According to transition-state theory on optB88-vdW//r2SCAN+rVV10, (cyclopentadienyl)tris(dimethylamido)hafnium adsorbed on a full inhibitor layer of butanethiol (bound by BuSH → C4H9S* + ½ H2; 6.1 per nm²) on W (110), bare (1.48 nm² cell, gas at 10 Pa) (remark: not checked against measurements; with estimated vibrations) has a log10(θ) at adsorption-desorption equilibrium for the intact molecule, 250 °C, reactions ignored of -9.1.